Computed values

r²SCAN molecular dynamics predicts that the recoil ejection of SO from the surface of monolayer of MoS2, then modified (added O: 8.6 per nm²) (kick along the outward normal to the group SO as a whole, which has 2 S-O bonds to the surface and whose S lies 3.25 Å below the highest atom, 1.40 nm² cell at 0 K) (remark: not checked against measurements) has a residual outward E_trans of escaped SO2 (est., E_recoil = 4.021 eV) of 0.99 eV and a residual outward E_trans of escaped SO2 (est., E_recoil = 6.702 eV) of 3.43 eV.